Crystal	Space group	Functional	Volume [Å³ per atom]
Ag2SiSTe2	Cmc21	PET-OMAD-S (machine-learned potential)	25.8
Ag4Cu3Ni2	C2/m, #12	r²SCAN	13.8
Pd3Au3Ag3In5Sn	R3, #146	HSE06	20.1
Co3NiCu3	I4mm, #107	PBEsol	10.8